Relaxed structures from a DFT study of the etch step (*Si)SiI3 + HF(g) → *SiH + SiI3F(g) (HF breaking the last Si-Si back bond) on Si(111), with one H on each top Si atom

They can include metastable forms, forms that only their symmetry keeps from distorting, and reference structures, such as a clean host or a free molecule. Many lattices were held, and may come from another functional. Learned potentials proposed many of the starting structures, and made any amorphous part.

A slab (1 F, 18 H, 3 I and 55 Si atoms), relaxed in r2SCAN+rVV10 with the first 27 atoms held:
77
Lattice="11.531 0 0 -5.7655 9.9861 0 0 0 27.5" pbc="T T F"
H 1.922 1.11 6
H 5.765 1.11 6
H 9.609 1.11 6
H 0 4.438 6
H 3.844 4.438 6
H 7.687 4.438 6
H -1.922 7.767 6
H 1.922 7.767 6
H 5.766 7.767 6
Si 1.922 1.11 7.496
Si 5.765 1.11 7.496
Si 9.609 1.11 7.496
Si 0 4.438 7.496
Si 3.844 4.438 7.496
Si 7.687 4.438 7.496
Si -1.922 7.767 7.496
Si 1.922 7.767 7.496
Si 5.766 7.767 7.496
Si 0 0 8.28
Si 3.844 0 8.28
Si 7.687 0 8.28
Si -1.922 3.329 8.28
Si 1.922 3.329 8.28
Si 5.766 3.329 8.28
Si -3.844 6.657 8.28
Si 0 6.657 8.28
Si 3.844 6.657 8.28
Si 3.843 0.013 10.621
Si 7.692 0.003 10.626
Si 11.526 0.002 10.624
Si 1.924 3.329 10.638
Si 5.762 3.328 10.639
Si 9.607 3.324 10.624
Si 7.678 6.649 10.62
Si 0.015 6.652 10.62
Si 3.845 6.656 10.638
Si -0.002 2.221 11.416
Si 7.687 2.22 11.424
Si 1.933 5.542 11.446
Si 5.759 5.542 11.444
Si -1.917 5.552 11.366
Si -3.841 8.872 11.368
Si -0.003 8.875 11.37
Si 3.844 8.876 11.425
Si 3.843 2.227 11.45
Si -1.914 5.566 13.691
Si -3.833 8.864 13.693
Si -0.015 8.873 13.696
Si -0.002 2.22 13.768
Si 3.843 2.205 13.827
Si 7.687 2.219 13.778
Si 1.917 5.555 13.82
Si 5.778 5.552 13.817
Si 3.844 8.877 13.78
Si 1.903 1.067 14.502
Si 5.779 1.071 14.523
Si 9.61 1.111 14.535
Si -0.032 4.448 14.512
Si 7.734 4.451 14.506
Si -1.921 7.768 14.487
Si 1.891 7.797 14.511
Si 5.793 7.792 14.517
Si 3.848 4.437 14.607
H 1.853 0.936 15.981
H 5.799 0.949 16.005
H 9.615 1.114 16.031
H -0.138 4.493 15.998
H 7.857 4.51 15.988
H -1.921 7.76 15.979
H 1.785 7.872 15.994
H 5.894 7.858 16.001
Si 3.879 4.45 16.991
F 3.737 0.151 17.762
H 3.334 0.983 17.883
I 1.953 3.229 17.988
I 5.847 3.356 17.971
I 3.781 6.692 17.986

A slab (1 F, 18 H, 3 I and 55 Si atoms), relaxed in r2SCAN+rVV10 with the first 27 atoms held:
77
Lattice="11.531 0 0 -5.7655 9.9861 0 0 0 27.5" pbc="T T F"
H 1.922 1.11 6
H 5.765 1.11 6
H 9.609 1.11 6
H 0 4.438 6
H 3.844 4.438 6
H 7.687 4.438 6
H -1.922 7.767 6
H 1.922 7.767 6
H 5.766 7.767 6
Si 1.922 1.11 7.496
Si 5.765 1.11 7.496
Si 9.609 1.11 7.496
Si 0 4.438 7.496
Si 3.844 4.438 7.496
Si 7.687 4.438 7.496
Si -1.922 7.767 7.496
Si 1.922 7.767 7.496
Si 5.766 7.767 7.496
Si 0 0 8.28
Si 3.844 0 8.28
Si 7.687 0 8.28
Si -1.922 3.329 8.28
Si 1.922 3.329 8.28
Si 5.766 3.329 8.28
Si -3.844 6.657 8.28
Si 0 6.657 8.28
Si 3.844 6.657 8.28
Si 0.002 0.003 10.617
Si 3.844 0.012 10.629
Si 7.686 -0.001 10.618
Si -1.919 3.328 10.619
Si 1.925 3.331 10.639
Si 5.761 3.331 10.637
Si 7.679 6.649 10.627
Si 0.011 6.653 10.629
Si 3.845 6.652 10.636
Si 0 2.218 11.406
Si 7.69 2.217 11.392
Si -1.919 5.551 11.388
Si -3.841 8.871 11.382
Si -0.003 8.876 11.392
Si 3.846 8.879 11.39
Si 3.844 2.23 11.454
Si 1.932 5.544 11.453
Si 5.759 5.542 11.455
Si -0.007 2.216 13.749
Si 7.7 2.211 13.73
Si -1.918 5.552 13.725
Si -3.84 8.865 13.715
Si -0.007 8.878 13.731
Si 3.847 8.89 13.725
Si 3.843 2.213 13.832
Si 5.774 5.55 13.835
Si 1.912 5.557 13.83
Si 1.897 1.08 14.5
Si 5.796 1.098 14.515
Si 9.61 1.108 14.519
Si -0.027 4.426 14.522
Si 7.724 4.417 14.509
Si -1.924 7.765 14.499
Si 1.925 7.809 14.506
Si 5.764 7.801 14.511
Si 3.839 4.442 14.628
H 1.833 0.98 15.98
H 5.876 1.051 16.004
H 9.594 1.098 16.011
H -0.119 4.395 16.006
H 7.823 4.363 15.993
H -1.929 7.765 15.994
H 1.928 7.922 15.991
H 5.766 7.906 15.997
Si 3.82 4.475 17.039
F 0.194 2.213 17.653
H 1.109 2.253 17.83
I 5.81 5.505 18.046
I 1.897 5.633 18.044
I 3.727 2.202 18.055

A slab (1 F, 18 H, 3 I and 55 Si atoms), relaxed in r2SCAN+rVV10 with the first 27 atoms held:
77
Lattice="11.531 0 0 -5.7655 9.9861 0 0 0 27.5" pbc="T T F"
H 1.922 1.11 6
H 5.765 1.11 6
H 9.609 1.11 6
H 0 4.438 6
H 3.844 4.438 6
H 7.687 4.438 6
H -1.922 7.767 6
H 1.922 7.767 6
H 5.766 7.767 6
Si 1.922 1.11 7.496
Si 5.765 1.11 7.496
Si 9.609 1.11 7.496
Si 0 4.438 7.496
Si 3.844 4.438 7.496
Si 7.687 4.438 7.496
Si -1.922 7.767 7.496
Si 1.922 7.767 7.496
Si 5.766 7.767 7.496
Si 0 0 8.28
Si 3.844 0 8.28
Si 7.687 0 8.28
Si -1.922 3.329 8.28
Si 1.922 3.329 8.28
Si 5.766 3.329 8.28
Si -3.844 6.657 8.28
Si 0 6.657 8.28
Si 3.844 6.657 8.28
Si 0 0 10.627
Si 3.844 0.002 10.629
Si 7.687 0 10.628
Si -1.922 3.328 10.626
Si 1.923 3.328 10.629
Si 5.764 3.328 10.63
Si -3.843 6.657 10.627
Si 0.001 6.659 10.627
Si 3.844 6.657 10.629
Si 0 2.219 11.411
Si 3.844 2.219 11.421
Si 7.688 2.219 11.412
Si -1.919 5.546 11.407
Si 1.922 5.548 11.412
Si 5.767 5.548 11.413
Si -3.843 8.875 11.409
Si 0 8.877 11.413
Si 3.844 8.877 11.413
Si -0.001 2.218 13.76
Si 3.843 2.219 13.775
Si 7.687 2.216 13.761
Si -1.916 5.544 13.755
Si 1.923 5.549 13.762
Si 5.769 5.549 13.764
Si -3.842 8.875 13.757
Si 0 8.877 13.762
Si 3.844 8.877 13.764
Si 1.918 1.105 14.521
Si 5.768 1.107 14.526
Si 9.609 1.11 14.523
Si 0.004 4.435 14.525
Si 3.846 4.444 14.522
Si 7.694 4.437 14.516
Si -1.921 7.762 14.517
Si 1.922 7.768 14.525
Si 5.769 7.768 14.522
H 1.897 1.087 16.013
H 5.785 1.099 16.02
H 9.607 1.111 16.018
H -0.003 4.436 16.02
H 7.71 4.441 16.012
H 3.845 4.465 16.013
H -1.924 7.75 16.013
H 1.92 7.772 16.021
H 5.775 7.777 16.018
F 2.671 2.926 17.907
I 5.83 3.41 18.602
I -1.946 9.938 18.638
Si 3.687 2.346 18.982
I 2.79 2.889 21.164

A slab (1 F, 18 H, 3 I and 55 Si atoms), relaxed in r2SCAN+rVV10 with the first 27 atoms held:
77
Lattice="11.531 0 0 -5.7655 9.9861 0 0 0 27.5" pbc="T T F"
H 1.922 1.11 6
H 5.765 1.11 6
H 9.609 1.11 6
H 0 4.438 6
H 3.844 4.438 6
H 7.687 4.438 6
H -1.922 7.767 6
H 1.922 7.767 6
H 5.766 7.767 6
Si 1.922 1.11 7.496
Si 5.765 1.11 7.496
Si 9.609 1.11 7.496
Si 0 4.438 7.496
Si 3.844 4.438 7.496
Si 7.687 4.438 7.496
Si -1.922 7.767 7.496
Si 1.922 7.767 7.496
Si 5.766 7.767 7.496
Si 0 0 8.28
Si 3.844 0 8.28
Si 7.687 0 8.28
Si -1.922 3.329 8.28
Si 1.922 3.329 8.28
Si 5.766 3.329 8.28
Si -3.844 6.657 8.28
Si 0 6.657 8.28
Si 3.844 6.657 8.28
Si 3.848 0.014 10.622
Si 7.692 0.002 10.626
Si 1.925 3.329 10.638
Si 5.766 3.33 10.636
Si 9.609 3.323 10.625
Si 0.013 6.648 10.622
Si 3.842 6.654 10.638
Si 7.677 6.653 10.622
Si 5.762 9.985 10.621
Si 0.001 2.216 11.41
Si 3.846 2.231 11.446
Si 7.689 2.218 11.424
Si 5.758 5.542 11.444
Si -1.922 5.551 11.374
Si -3.837 8.878 11.371
Si 0 8.871 11.375
Si 3.846 8.876 11.417
Si 1.932 5.54 11.454
Si -1.922 5.562 13.703
Si -3.822 8.874 13.698
Si -0.005 8.866 13.704
Si 0.003 2.211 13.758
Si 3.851 2.214 13.822
Si 7.692 2.218 13.776
Si 1.914 5.553 13.832
Si 5.777 5.556 13.817
Si 3.845 8.872 13.77
Si 1.917 1.08 14.513
Si 5.781 1.07 14.513
Si 9.615 1.105 14.529
Si -0.04 4.433 14.501
Si 7.725 4.447 14.516
Si -1.916 7.767 14.495
Si 1.902 7.795 14.525
Si 5.801 7.799 14.504
Si 3.85 4.443 14.616
H 1.894 0.979 16
H 5.797 0.954 15.997
H 9.623 1.107 16.025
H -0.174 4.428 15.98
H 7.824 4.49 16.002
H -1.927 7.773 15.987
H 1.828 7.876 16.007
H 5.9 7.874 15.987
Si 3.875 4.472 17.008
F 0.095 6.508 17.599
H 0.567 5.729 17.8
I 5.765 3.266 18.013
I 1.859 3.417 18.02
I 3.922 6.724 17.991

A slab (1 F, 18 H, 3 I and 55 Si atoms), relaxed in r2SCAN+rVV10 with the first 27 atoms held:
77
Lattice="11.531 0 0 -5.7655 9.9861 0 0 0 27.5" pbc="T T F"
H 1.922 1.11 6
H 5.765 1.11 6
H 9.609 1.11 6
H 0 4.438 6
H 3.844 4.438 6
H 7.687 4.438 6
H -1.922 7.767 6
H 1.922 7.767 6
H 5.766 7.767 6
Si 1.922 1.11 7.496
Si 5.765 1.11 7.496
Si 9.609 1.11 7.496
Si 0 4.438 7.496
Si 3.844 4.438 7.496
Si 7.687 4.438 7.496
Si -1.922 7.767 7.496
Si 1.922 7.767 7.496
Si 5.766 7.767 7.496
Si 0 0 8.28
Si 3.844 0 8.28
Si 7.687 0 8.28
Si -1.922 3.329 8.28
Si 1.922 3.329 8.28
Si 5.766 3.329 8.28
Si -3.844 6.657 8.28
Si 0 6.657 8.28
Si 3.844 6.657 8.28
Si 0.003 -0.001 10.616
Si 3.843 0.009 10.631
Si -1.919 3.332 10.615
Si 1.927 3.334 10.636
Si 5.759 3.332 10.637
Si 3.845 6.649 10.637
Si 0.013 6.654 10.632
Si 7.678 6.65 10.63
Si 1.919 9.982 10.618
Si 0 2.218 11.388
Si 7.691 2.218 11.38
Si -1.919 5.552 11.39
Si -3.841 8.872 11.391
Si -0.004 8.876 11.404
Si 3.846 8.877 11.387
Si 3.843 2.227 11.453
Si 1.932 5.543 11.461
Si 5.759 5.542 11.459
Si -0.006 2.215 13.724
Si 7.705 2.216 13.713
Si -1.917 5.552 13.727
Si -3.84 8.867 13.728
Si -0.006 8.865 13.749
Si 3.846 8.88 13.722
Si 3.836 2.216 13.831
Si 1.921 5.55 13.842
Si 5.772 5.545 13.84
Si 1.888 1.085 14.509
Si 5.799 1.102 14.485
Si 9.612 1.103 14.495
Si -0.027 4.418 14.515
Si 7.725 4.416 14.508
Si -1.929 7.76 14.517
Si 1.931 7.801 14.522
Si 5.764 7.797 14.515
Si 3.846 4.433 14.647
H 1.792 1.035 15.994
H 5.912 1.12 15.977
H 9.605 1.107 15.989
H 7.826 4.347 15.992
H -0.122 4.358 16.001
H -1.948 7.749 16.009
H 1.95 7.918 16.004
H 5.758 7.907 16.001
Si 3.844 4.432 17.06
H -0.136 9.846 17.256
F -0.111 8.999 17.637
I 5.828 5.507 18.042
I 1.921 5.613 18.027
I 3.79 2.169 18.062

A slab (1 F, 18 H, 3 I and 55 Si atoms), relaxed in r2SCAN+rVV10 with the first 27 atoms held:
77
Lattice="11.531 0 0 -5.7655 9.9861 0 0 0 27.5" pbc="T T F"
H 1.922 1.11 6
H 5.765 1.11 6
H 9.609 1.11 6
H 0 4.438 6
H 3.844 4.438 6
H 7.687 4.438 6
H -1.922 7.767 6
H 1.922 7.767 6
H 5.766 7.767 6
Si 1.922 1.11 7.496
Si 5.765 1.11 7.496
Si 9.609 1.11 7.496
Si 0 4.438 7.496
Si 3.844 4.438 7.496
Si 7.687 4.438 7.496
Si -1.922 7.767 7.496
Si 1.922 7.767 7.496
Si 5.766 7.767 7.496
Si 0 0 8.28
Si 3.844 0 8.28
Si 7.687 0 8.28
Si -1.922 3.329 8.28
Si 1.922 3.329 8.28
Si 5.766 3.329 8.28
Si -3.844 6.657 8.28
Si 0 6.657 8.28
Si 3.844 6.657 8.28
Si 0.002 -0.001 10.617
Si 3.845 0.012 10.629
Si 7.686 0.001 10.617
Si 1.928 3.33 10.637
Si 5.763 3.333 10.638
Si 9.608 3.329 10.619
Si 0.011 6.646 10.628
Si 3.844 6.651 10.637
Si 7.679 6.654 10.629
Si -0.001 2.217 11.392
Si 7.689 2.218 11.401
Si -1.922 5.55 11.389
Si -3.839 8.878 11.393
Si -0.001 8.869 11.383
Si 3.843 8.879 11.39
Si 3.846 2.229 11.454
Si 1.933 5.54 11.456
Si 5.76 5.545 11.455
Si -0.01 2.211 13.73
Si 7.697 2.216 13.742
Si -1.925 5.551 13.725
Si -3.834 8.879 13.732
Si -0.002 8.864 13.717
Si 3.843 8.889 13.727
Si 3.849 2.212 13.833
Si 1.918 5.547 13.837
Si 5.778 5.557 13.833
Si 1.896 1.1 14.516
Si 5.797 1.079 14.501
Si 9.61 1.108 14.516
Si -0.033 4.418 14.508
Si 7.718 4.422 14.523
Si -1.918 7.764 14.5
Si 1.926 7.798 14.512
Si 5.766 7.809 14.507
Si 3.853 4.439 14.633
H 5.874 0.986 15.982
H 1.814 1.056 16.005
H 9.615 1.105 16.008
H -0.133 4.362 15.993
H 7.812 4.382 16.007
H -1.913 7.765 15.996
H 1.923 7.9 15.999
H 5.763 7.924 15.992
Si 3.863 4.468 17.045
F 7.501 2.237 17.707
H 6.587 2.271 17.889
I 5.777 5.642 18.045
I 3.967 2.196 18.062
I 1.866 5.482 18.053
